1. Ag1 Cu2 Pt1 in No. 25: PET-OMAD-S (machine-learned potential) volume 13.7 Å³ per atom
2. Pt2NiCd in C2/m: PBE volume 15.5 Å³ per atom